First-principles data

Within DFT (r2SCAN), tetragonal TaIr2Zn (space group I4/mmm, #139) is found to have a states at Fermi level of 0.26 per eV per atom.

cubic MgZrRu2H6 (space group Fm-3m, #225) was studied in DFT (r2SCAN), where its formation energy equals -0.21 eV per atom.

Within DFT (r2SCAN), orthorhombic Fe5Ga3 (space group Fmm2, #42) is found to have a formation energy of -0.06 eV per atom.

rhombohedral YZrN2 (space group R-3m, #166) was studied in revTPSS, where its density equals 6.59 g/cm³ and its states at Fermi level equals 0.23 per eV per atom.

Within DFT (r2SCAN), rhombohedral Tb2SeS (space group R3m, #160) is found to have a bulk modulus of 92 GPa.

Within DFT-PBEsol, monoclinic Sc2Zr3Ge4(11-3) surface (space group P21/c, #14) is found to have a surface energy of 1.71 J/m².

tetragonal Ba2AuScO4 (space group P4/mmm, #123) was studied in a search for surface states (r2SCAN) (remark: may differ on a face or cut of like energy), where its computed reach of empty surface states into the gap equals 0.00 eV, its computed reach of filled surface states into the gap equals 0.55 eV and its computed part of the gap that surface states fill equals 0.55 eV.

ilmenite-type ZnSiO3(0001) surface (space group R-3, #148) was studied in DFT (r2SCAN), where its ionization energy equals 6.19 eV.